ωB97M-V//ωB97X-D3(BJ) predicts that gaseous SnH2(tBu) (name: (tert-butyl)dihydridotin) (remark: not checked against measurements) has a VIE of 7.57 eV, an adiabatic ionization energy (AIE) of 6.83 eV, a vertical EA of 1.25 eV, an adiabatic electron affinity (EA_a) of 1.84 eV and an anion vertical electron detachment energy (VEDE) of 2.23 eV.
r2SCAN-D4//ωB97X-D3(BJ) gives gaseous BeMe (name: methylberyllium) (remark: not checked against measurements) a VIE of 7.94 eV, an adiabatic ionization energy (AIE) of 7.93 eV, a vertical EA of 0.37 eV, an adiabatic electron affinity (EA_a) of 0.41 eV and an anion vertical electron detachment energy (VEDE) of 0.41 eV.
CCSD(T)//ωB97X-D3(BJ) gives gaseous Ag(O2CH) (name: (formato)silver) (remark: not checked against measurements) a VIE of 9.79 eV, an adiabatic ionization energy (AIE) of 9.41 eV, a vertical EA of 1.21 eV, an adiabatic electron affinity (EA_a) of 1.34 eV and an anion vertical electron detachment energy (VEDE) of 1.66 eV.
B2GP-PLYP-D3(BJ)//ωB97X-D3(BJ) predicts that gaseous SiF3(OH) (name: trifluoro(hydroxy)silane) (remark: not checked against measurements) has a VIE of 13.87 eV and an adiabatic ionization energy (AIE) of 12.79 eV.
PBE0-D3(BJ)//ωB97X-D3(BJ) gives gaseous MoO (name: molybdenum monoxide) (remark: not checked against measurements) a VIE of 7.73 eV and a vertical EA of 0.91 eV.
ωB97M-V//ωB97X-D3(BJ) predicts that gaseous InOI (name: iodooxoindium) (remark: not checked against measurements) has a VIE of 9.10 eV, an adiabatic IP (cation undergoes rearrangement) of 7.73 eV and an adiabatic electron affinity (EA_a) of 2.16 eV.
CCSD(T)//ωB97X-D3(BJ) gives gaseous SiF2(OiPr) (name: difluoro(isopropoxo)silicon) (remark: not checked against measurements) a VIE of 9.17 eV, an adiabatic ionization energy (AIE) of 7.55 eV, a vertical EA of 1.17 eV, an adiabatic electron affinity (EA_a) of 2.07 eV and an anion vertical electron detachment energy (VEDE) of 3.01 eV.
r2SCAN-D4//ωB97X-D3(BJ) predicts that gaseous MoSCl2 (name: dichlorosulfidomolybdenum) (remark: not checked against measurements) has a VIE of 8.76 eV, an adiabatic ionization energy (AIE) of 8.56 eV, a vertical EA of 2.07 eV, an adiabatic electron affinity (EA_a) of 2.38 eV and an anion vertical electron detachment energy (VEDE) of 2.51 eV.
B2GP-PLYP-D3(BJ)//ωB97X-D3(BJ) gives gaseous Mo(EtCp)2H (name: bis(ethylcyclopentadienyl)hydridomolybdenum) (remark: not checked against measurements) a VIE of 6.03 eV, a vertical EA of 0.65 eV, an adiabatic electron affinity (EA_a) of 0.85 eV and an anion vertical electron detachment energy (VEDE) of 0.90 eV.
PBE0-D3(BJ)//ωB97X-D3(BJ) predicts that gaseous SiF2 (name: silicon difluoride) has a VIE of 11.04 eV and an adiabatic ionization energy (AIE) of 10.61 eV.
r2SCAN-D4//ωB97X-D3(BJ) gives gaseous Hf(EtCp)(NMe2)2 (name: bis(dimethylamido)(ethylcyclopentadienyl)hafnium) (remark: not checked against measurements) a VIE of 5.43 eV and an adiabatic IP (cation undergoes rearrangement) of 4.91 eV.
ωB97M-V//ωB97X-D3(BJ) gives gaseous ReO3F (name: fluorotrioxorhenium) (remark: not checked against measurements) a VIE of 12.61 eV, an adiabatic ionization energy (AIE) of 12.25 eV and an adiabatic electron affinity (EA_a) of 1.94 eV.
ωB97M-V//ωB97X-D3(BJ) predicts that gaseous Sb(OMe)3 (name: trimethoxoantimony) (remark: not checked against measurements) has a VIE of 9.82 eV, an adiabatic ionization energy (AIE) of 9.13 eV, an adiabatic electron affinity (EA_a) of 0.22 eV and an anion vertical electron detachment energy (VEDE) of 2.07 eV.
PBE0-D3(BJ)//ωB97X-D3(BJ) gives gaseous Te(tBu)F (name: (tert-butyl)fluorotellurium) (remark: not checked against measurements) a VIE of 8.07 eV, an adiabatic ionization energy (AIE) of 7.98 eV, a vertical EA of 0.30 eV, an adiabatic electron affinity (EA_a) of 1.04 eV and an anion vertical electron detachment energy (VEDE) of 1.96 eV.
r2SCAN-D4//ωB97X-D3(BJ) gives gaseous Sn(OH)(Me-amd) (name: (N,N'-dimethylacetamidinato)(hydroxo)tin) (remark: not checked against measurements) a VIE of 7.71 eV, an adiabatic ionization energy (AIE) of 7.23 eV, an adiabatic electron affinity (rearranged anion) of 0.29 eV and a vertical detachment energy of the rearranged anion of 1.34 eV.
ωB97M-V//ωB97X-D3(BJ) predicts that gaseous CCl2Br (name: bromodichloromethyl radical) (remark: not checked against measurements) has a VIE of 8.33 eV, a vertical EA of 0.91 eV, an adiabatic electron affinity (EA_a) of 2.10 eV and an anion vertical electron detachment energy (VEDE) of 3.20 eV.
r2SCAN-D4//ωB97X-D3(BJ) gives gaseous InMeF (name: fluoro(methyl)indium) (remark: not checked against measurements) a VIE of 8.24 eV, an adiabatic ionization energy (AIE) of 7.26 eV, a vertical EA of 1.45 eV, an adiabatic electron affinity (EA_a) of 1.78 eV and an anion vertical electron detachment energy (VEDE) of 1.92 eV.
B2GP-PLYP-D3(BJ)//ωB97X-D3(BJ) gives gaseous CF3COMe (name: 1,1,1-trifluoroacetone) a VIE of 11.00 eV, an adiabatic ionization energy (AIE) of 10.49 eV and an adiabatic electron affinity (EA_a) of 0.15 eV.
B2GP-PLYP-D3(BJ)//ωB97X-D3(BJ) gives gaseous YI2 (name: yttrium diiodide) (remark: not checked against measurements) a VIE of 6.50 eV, an adiabatic ionization energy (AIE) of 6.45 eV and an adiabatic electron affinity (EA_a) of 1.71 eV.
r2SCAN-D4//ωB97X-D3(BJ) gives gaseous HfF2Cl (name: chlorodifluorohafnium) (remark: not checked against measurements) a VIE of 8.36 eV, an adiabatic ionization energy (AIE) of 7.96 eV, a vertical EA of 1.07 eV, an adiabatic electron affinity (EA_a) of 1.06 eV and an anion vertical electron detachment energy (VEDE) of 1.19 eV.
r2SCAN-D4//ωB97X-D3(BJ) gives gaseous Co(CO)2(NO)(N2) (name: dicarbonyl(dinitrogen)(nitrosyl)cobalt) a VIE of 8.39 eV.
r2SCAN-D4//ωB97X-D3(BJ) gives gaseous Nb(SiH3)F4 (name: tetrafluoro(silyl)niobium) (remark: not checked against measurements) a VIE of 10.03 eV, an adiabatic IP (cation undergoes rearrangement) of 8.06 eV, a vertical EA of 1.00 eV, an adiabatic electron affinity (EA_a) of 1.90 eV and an anion vertical electron detachment energy (VEDE) of 2.44 eV.
ωB97M-V//ωB97X-D3(BJ) predicts that gaseous RhMe3 (name: trimethylrhodium) (remark: not checked against measurements) has a VIE of 8.01 eV, an adiabatic ionization energy (AIE) of 7.90 eV and an adiabatic electron affinity (EA_a) of 0.48 eV.
ωB97M-V//ωB97X-D3(BJ) predicts that gaseous OsO2Cl (name: chlorodioxoosmium) (remark: not checked against measurements) has a VIE of 10.21 eV, an adiabatic ionization energy (AIE) of 10.00 eV, a vertical EA of 2.68 eV, an adiabatic electron affinity (EA_a) of 2.88 eV and an anion vertical electron detachment energy (VEDE) of 3.10 eV.